formula, space group, case, functional, remark, result
tetragonal SrAuZn2Ga, #107, -, vdW-DF3-opt1, -, average DOS within approximately ±0.2 eV of the Fermi level 0.496 states/eV per atom
hexagonal Mg3ZnNi2In3, #189, -, r²SCAN, -, average DOS within approximately ±0.2 eV of the Fermi level 0.236 states/eV per atom
rhombohedral NiVF6, #148, -, GGA-PBEsol, not the ground state, average DOS within approximately ±0.2 eV of the Fermi level 0.959 states/eV per atom; degree of spin polarisation around EF 81.14 %; Hill-averaged shear modulus GH 33.27 GPa; VRH Young's modulus 70.99 GPa; elastic modulus C11 61.87 GPa; elastic modulus C12 -16.04 GPa
orthorhombic MgRhCuGa, #47, -, GGA-PBEsol, -, average DOS within approximately ±0.2 eV of the Fermi level 0.464 states/eV per atom; average electron speed at the Fermi level 5.603 10⁵ m/s; polarization-averaged intraband plasma energy 6.222 eV; mean ρ0 × λ over crystal directions 8.839 10⁻¹⁶ Ω m²
hexagonal Y3PtAl3Si2, #189, -, SG4, -, average DOS within approximately ±0.2 eV of the Fermi level 0.388 states/eV per atom; Hill-averaged shear modulus GH 72.82 GPa; VRH Young's modulus 178.3 GPa; elastic modulus C11 176.7 GPa; elastic modulus C12 67.34 GPa; elastic modulus C13 69.25 GPa
rhombohedral BaGe2, #166, with the lattice vectors of SrGe2, HSE06, -, average DOS within approximately ±0.2 eV of the Fermi level 0.146 states/eV per atom
cubic Ta2WAl, #225, -, rev-vdW-DF2, -, average DOS within approximately ±0.2 eV of the Fermi level 1.129 states/eV per atom; average electron speed at the Fermi level 2.701 10⁵ m/s
CrB-type NbB, -, -, HSEsol+SOC, -, average DOS within approximately ±0.2 eV of the Fermi level 0.204 states/eV per atom; average electron speed at the Fermi level 6.687 10⁵ m/s
YZn2Ga2, I4/mmm, at 4.5 GPa, r2SCAN+SOC, -, average DOS within approximately ±0.2 eV of the Fermi level 0.220 states/eV per atom
orthorhombic AlTeS, #63, P = 4.5 GPa, r²SCAN, -, average DOS within approximately ±0.2 eV of the Fermi level 0.192 states/eV per atom
orthorhombic Ba2Cd3AuGe4, #21, -, r²SCAN, -, average DOS within approximately ±0.2 eV of the Fermi level 0.190 states/eV per atom
tetragonal Sc2Ag3, #139, -, GGA-PBEsol, -, average DOS within approximately ±0.2 eV of the Fermi level 0.675 states/eV per atom; Hill-averaged shear modulus GH 34.64 GPa; VRH Young's modulus 92.99 GPa; elastic modulus C11 118.1 GPa; elastic modulus C12 97.61 GPa; elastic modulus C13 79.34 GPa
monoclinic Ga4In, #12, -, WC, -, average DOS within approximately ±0.2 eV of the Fermi level 0.347 states/eV per atom; polarization-averaged intraband plasma energy 7.293 eV; mean ρ0 × λ over crystal directions 10.74 10⁻¹⁶ Ω m²
Mg2ScZn, P4mm, -, LDA, -, average DOS within approximately ±0.2 eV of the Fermi level 0.743 states/eV per atom
orthorhombic Hf2V2CN3, #25, -, OFR2, -, average DOS within approximately ±0.2 eV of the Fermi level 0.644 states/eV per atom; degree of spin polarisation around EF 23.05 %; maximum site-projected spin moment 1.147 Bohr magnetons
cubic RuLiZn2, #225, -, HSE06, -, average DOS within approximately ±0.2 eV of the Fermi level 0.355 states/eV per atom; Hill-averaged shear modulus GH 41.65 GPa; VRH Young's modulus 111.5 GPa; elastic modulus C11 135.6 GPa; elastic modulus C12 104.2 GPa; elastic modulus C44 78.18 GPa